Formula	Symmetry	System	Theory	Remark	Hole effective mass mh* harmonically averaged over directions [mₑ]
AlAs₄In₂Sc	P3m1	-	PBEsol	-	0.188
CsCl-type cesium bromide	Pm-3m	at 2 GPa	LDA	doubtful	0.931
SrAs2O6	P-31m	-	MS2	-	3.423
Sr2ScS3F	I4mm	-	revPBE	doubtful	0.635
BiHf₂KO₆	Pmm2	-1.5% uniaxial strain along [010]	PBE	doubtful	1.751
titanium disulfide	I-42d	at 0.5 GPa	PBEsol	doubtful	1.959
BaGe₃O₉Sn	P-6c2	at 8 GPa	PBEsol	-	3.617
nickel diarsenide	C2/c	-	LDA (VWN)	doubtful: the gap is so narrow that the bands may be inverted	0.465
BrGe₂P	-	two-dimensional crystal, +1% biaxial strain in its plane	PBEsol	doubtful	0.280
Pb3HfZr2S9	P3m1	-	PBEsol	-	0.753
Ge2N2O	Imm2	-	PBE+D3	-	1.430
MgO₃Zn₂	P6₃mc	-	PW91	-	0.696
AlGaInO₆Sc	Cm	+1.2% biaxial strain in the (001) plane	r2SCAN	-	2.793
Cl₆Cs₂ScTl	Fm-3m	-	PBE	-	0.661
O₂SnZn	P4mm	at 4 GPa	PBE+D3(BJ)	-	0.484
tantalum pentoxide	Cmmm	+1% biaxial strain in the (100) plane	PBEsol	-	2.256